VCoBe2 (space group I4/mmm, tetragonal)
functional: r2SCAN
energy of formation: -0.09 eV per atom

Rb3Mn2F9 (space group Cm, monoclinic)
functional: r2SCAN+U+rVV10
energy of formation: -2.94 eV per atom

Tl2Cd3Te4 (space group Ibam)
functional: r2SCAN+rVV10
energy of formation: -0.40 eV per atom

Rb4Mn3Br12 (space group R-3m)
functional: r2SCAN+U+rVV10
energy of formation: -1.45 eV per atom

LaAcSeS2 (space group Pnma, orthorhombic)
functional: r2SCAN+D4
energy of formation: -2.51 eV per atom

NiSi3P4 (space group Fmm2, orthorhombic)
functional: PBE
energy of formation: -0.23 eV per atom

rock-salt tin selenide (space group Fm-3m, cubic)
functional: HSEsol
energy of formation: -0.42 eV per atom
measured: SnSe (Pnma): formation enthalpy = -91 kJ/mol

Zr2O3S (space group P4/nmm)
functional: PBE
energy of formation: -2.91 eV per atom